PBEsol on HSE06 geometries gives a Fe atom occupying a Hf lattice site (Fe_Hf) in hafnon (hafnium(IV) silicate) (charge +1, spin 7/2, about C1 symmetry, nucleus: Fe with 6 O at 1.98 to 2.18 Å, part of the defect and with the most spin) (remark: transition-metal guests' couplings missed their lab check; not a gapped ground state in this method; the orbital term is left out, and may be large) a ⁵⁷Fe isotropic HFC constant of -13.1 MHz and an anisotropic ⁵⁷Fe hyperfine coupling constant b (A∥ = a + 2b) of 0.05 MHz.
r²SCAN+rVV10 predicts that an α-In2Se3-type monolayer of AlInSeTe2 with Te-Al-Se-In-Te stacking from the bottom (fixed-lattice homogeneous reversal starting from fourfold metal below and sixfold above, s the path length over all atoms, polar form whose fourfold metal lies below) (remark: not checked against measurements) has a height of the central anion above the average metal height at s = 4.61 Å of -0.53 Å.
PBEsol + harmonic transition-state theory on rescaled r²SCAN geometries and vibrations predicts that Cl migration by the interstitial mechanism in Ti2CN (space group I41/amd) (at rest Cl takes a site of C and pushes that atom out, in the slowest direction, within the (001) plane) (remark: not checked against measurements; the lowest interstitial has a host atom off its site, which may take a high barrier to reach; in the undisturbed crystal it would dissolve less, bind to vacancies much more strongly and perhaps move faster; the small cell strains the interstitial, raising its energy; the small cell strains the saddle, raising its energy; a lower path may have been missed; most of the impurity would be trapped at vacancies, so a measured diffusivity would be lower; reaching this path from the most stable site may cost more) has a log₁₀[D(100 °C)/(m² s⁻¹)] of -70.1, a log₁₀[D(400 °C)/(m² s⁻¹)] of -42.2, a log₁₀[D(800 °C)/(m² s⁻¹)] of -29.3, a diffusion Ea (local Arrhenius slope, 400 °C) of 4.63 eV and a log₁₀ of the diffusivity prefactor in m²/s at 400 °C of -7.5.
r²SCAN ΔSCF on r²SCAN+rVV10 geometries predicts that a C atom (bonded to 3 H and N; one of 8 alike) of intact adsorbed Sn(NMe2)4 on NiSi(010) (clean surface, Pnma indexing, b = shortest axis) (0.44 nm⁻² coverage) (remark: not checked against measurements; the thin slab distorts; the surface is metastable, as it has a lower form; at best metastable, as a reacted form is lower; a charge-transfer final state, so the main line may lie higher) has a C 1s BE shift vs. C bonded to 3 H and N in Sn(NMe2)4(g) (WF of adsorbate-free surface added) of -1.07 eV and a final-state (screening) part of the C 1s shift (relative to C bonded to 3 H and N in gaseous Sn(NMe2)4, after adding the adsorbate-free surface's work function) of -1.47 eV.
PBEsol ΔSCF on r²SCAN geometries predicts that a Ga–Y defect pair (Ga_Al–Y_Al) in α-aluminum(III) oxide (space group R-3c, no. 167) (charge -2, atom: Ga with 6 O at 2.00 to 2.57 Å, part of the defect) (remark: such values missed their lab check, which had only other elements) has a Ga 2p core-level binding energy shift relative to substitutional Ga on the Al site in charge state 0 of -2.78 eV.
PBEsol predicts that diffusion of the interstitial Cu along the Σ5 (210)[001] symmetric tilt grain boundary in rock-salt ZrN (remark: not checked against measurements) has a segregation energy relative to the same defect in bulk ZrN (negative = favourable) of -7.41 eV.
one-shot HSE06 on r²SCAN+rVV10 orbitals and geometries gives an unsupported (100) slab of rutile SnO2 (space group P42/mnm) containing 6 cation layers (2×1 cell, on both faces each of 2 O replaced by 2 F, 30 Å² cell) (remark: not checked against measurements) a specific surface energy (mean of both faces, relative to the crystal and free HF and H2O at 0 K) of -0.22 J m-2, an energy above bulk rutile (P42/mnm) plus free HF and H2O at 0 K of -69.4 meV per cation, an E_sub per substitution of 2 F for one O on the pristine slab, using HF and producing H2O (negative when energetically favoured) of -1.483 eV and an ionization energy shift with respect to the bare film (referenced to the bulk band edge, average of both faces) of 1.45 eV.
optB88-vdW//rev-vdW-DF2 gives the reaction H2O2* → 2 OH* on Ir(111) precovered with 2.5 Me-amd per nm² (1.61 nm² cell, Me-amd: N,N'-dimethylacetamidinate) (remark: the same calculation in rev-vdW-DF2 missed its lab check on clean surfaces' barriers) a reaction barrier measured from the adsorbed reactant of 0.16 eV and a reverse Ea relative to isolated adsorbed products of 2.41 eV.
LAK on r²SCAN geometries gives an H atom (neighbours Ga at 1.56 Å (which has 3 O); nearest O at 2.41 and 2.62 Å) at an O vacancy holding one H (charge 0; as H on metal; the missing O was bonded to 3 Ga; nearest metals Ga at 1.8 Å, Ga at 2.3 Å, Ga at 2.8 Å, Ga at 3.1 Å and Ga at 3.6 Å) in amorphous Ga2O3 (remark: not checked against measurements; a learned potential made the glass; this form is never the stable one in HSE06) a ¹H a_iso of 4.2 MHz, a weakest principal hyperfine coupling to the hydrogen-1 nucleus of 3.2 MHz, a ¹H hyperfine coupling tensor principal component (intermediate in magnitude) of 3.4 MHz and a ¹H HFCC (largest-magnitude principal component) of 6.0 MHz.
r²SCAN on HSE06 geometries predicts that Ga on Si's site next to Ge on Si's site in alpha-quartz SiO2 (space group P3221) (charge 0, spin 1/2, about C1 symmetry, nucleus: O with 1 Si at 1.60 Å and 1 Ga at 1.78 Å, 2.75 Å from the atom with the most spin) (remark: HSE06, which gave the structure, may spread the hole too far) has an oxygen-17 quadrupole coupling constant (QCC) of -3.95 MHz and a site spin magnetisation (Voronoi-cell integration) of 0.107 electrons.
HSE06 ΔSCF on r²SCAN geometries gives a Zn atom (neighbours O at 1.96, 1.96 and 2.15 Å; H at 1.73 Å; nearest metal Zn at 2.63 Å; 1.73 Å from the defect) at an O vacancy with one H 4.3 Å away (charge +1; as H on metal; the missing O was bonded to 2 In and 1 Ga; the metals nearest to the vacant site are Ga at 1.9 Å, In at 2.4 Å, In at 2.9 Å, Zn at 3.3 Å and Zn at 4.0 Å) in amorphous InGaZnO4 of low density (4.75 g/cm³) (remark: not checked against measurements; a learned potential made the glass; without the cell's charged background, about 0.2 eV higher per unit of positive charge) a ΔEB(Zn 2p) with respect to the pristine-film Zn average of 0.58 eV.
r²SCAN-D4//ωB97X-D3(BJ) predicts that the reactant complex of the gas-phase protolysis Mo((CH3)3CN)2Cl2 + CH3OH → Mo((CH3)3CN)2(CH3O)Cl + HCl (calculated as a singlet) (remark: not checked against measurements) has a H − H(separated reactants) at 298 K of -46.3 kJ mol⁻¹.